Simulation summary

polar Pca2₁ phase of ZrO<sub>2</sub> with 9.38 cat.% Ce, zero stress, single Zr<sub>29</sub>Ce<sub>3</sub>O<sub>64</sub> SQS, homogeneous polarization switching via the tetragonal phase; HSE06 on r2SCAN+rVV10 geometries (remark: not checked against measurements); switching barrier E<sub>b</sub> 26.8 meV per formula unit
amorphous InGaZnO<sub>4</sub> with 6.9 OH groups/nm², O atom (bonded to H and C, and to Ga of the surface; donating an H bond to O) of intact adsorbed MeOH, θ = 0.86 nm⁻²; r2SCAN+rVV10 (remark: one small patch, and a learned potential made the glass; the surface is metastable, as it has a lower form; at best metastable, as a reacted form is lower); interatomic distance between bonded O and H atoms 0.99 Å; interatomic distance between bonded O and C atoms 1.43 Å; O(adsorbate)-Ga(surface) bond distance 2.14 Å; H-bond distance between its own H and the accepting O atom 1.63 Å; perpendicular height above the outermost heavy atom of the adsorbate-free substrate -0.2 Å
the reaction Zn(C2H5)F* → ZnF* + C2H5* on Rh(111); optB88-vdW//rev-vdW-DF2 (remark: this method puts whole depositions too far uphill); energy of reaction with all species adsorbed separately -0.53 eV
beta-Ga<sub>2</sub>O<sub>3</sub> (space group C2/m), Mg<sub>Ga</sub>, at the Ga site with 6 O neighbors (average distance 2.00 Å), spin moment 2 μB in the +1 charge state and 1 μB in the 0 charge state, with the 0 charge state in a metastable structure; DD-r2SCAN (remark: the carrier changes its orbital on the way; from an extrapolated curve; such barriers missed their lab check, and real ones can be far lower); classical electron capture barrier at charge +1 from the configuration coordinate diagram 1.46 eV; Marcus barrier for electron capture in charge state +1 1.90 eV